First-principles data

formula; space group; system; functional; remark; net moment [μB per atom]
Ba3CaFe2O12Sr2; P-4, no. 81; -; PBEsol; doubtful; 0.4
Mg2Hg4MnZnTe8; I-42m; -; LDA; -; 0.3
As4CaCo4La; P4/mmm, no. 123; (101) surface plane, 3.7 Å film; PBEsol+SOC; -; 0.3
Fe8Pt; I4/mmm, no. 139; (100) surface plane, 17.1 Å film; PBEsol; -; 2.3